DFT results

PET-OMat-S (machine-learned potential) gives Rb₄ZrSe₄ in P4̄3m (+2% biaxial strain in the (110) plane) an E(ε) − E(0) of 2.089 meV atom⁻¹ and an average of the two in-plane principal stresses (tension taken as positive) of 0.406 GPa.
PET-OMat-S (machine-learned potential) gives TiTaSi₄ in F222 (+2% biaxial strain in the (010) plane, other dimensions held) an E(ε) − E(0) of 15.54 meV atom⁻¹ and an average of the two in-plane principal stresses (tension taken as positive) of 8.194 GPa.
PBE gives Pb₂SbAsTe₅ in P3m1 (remark: doubtful: it includes the strain energy of another functional's geometry) a heat of formation of -0.19 eV/atom.
PET-MAD-S 1.6 (machine-learned potential) predicts that a sheet of TaMoSe4 (remark: without LO-TO splitting) has a highest-frequency Γ mode without LO–TO splitting of 317 cm-1.